Simulation summary

Calculations on ordered Cd₀.₅Hg₀.₅Cl₂ (C2/m) with HSE06@PBE yield a calculated band gap of 3.61 eV.
With r²SCAN, we obtain for lead nickel tungsten oxide (Pb₂NiWO₆) (Fm3̄m) a calculated band gap of 2.47 eV.
With PBE0@PBE, we obtain for ferruccite (NaBF₄) (Cmcm) a calculated band gap of 10.81 eV.
Calculations on W₂SO₉ (Cmmm) (6 GPa) with GGA-PBE yield a calculated band gap of 0.00 eV.
With DFT-LDA, we obtain for ordered ZnS₀.₅Se₀.₅ (P3m1) ((0001) biaxial strain, ε = -1.2%) a calculated band gap of 1.43 eV.
Calculations on vanadium sulfide (VS₂) (R3̄m) with LDA (VWN) yield a calculated band gap of 0.00 eV.
Calculations on GeSiN₂O (P2₁) ((100) biaxial strain, ε = +1.5%) with HSE06@PBE yield a calculated band gap of 4.95 eV.
Calculations on ordered TaW₀.₅Mo₀.₅P₂ (Pmm2) with GGA-PBEsol yield a calculated band gap of 0.00 eV.
With HSE, we obtain for strontium gallium nitride (Sr₆GaN₅) (P6₃/mcm) a calculated band gap of 1.19 eV.
Calculations on CO2 (P3221) (at 7.5 GPa) with GGA-PBEsol yield a calculated band gap of 6.19 eV.
Calculations on Rb3Ge3Br2ClI6 (Cm) (-0.75% biaxial strain in the (001) plane) with GGA-PBE yield a calculated band gap of 0.41 eV.
With HSE06@PBE, we obtain for PbSiO₄ (I4̄) a calculated band gap of 3.42 eV.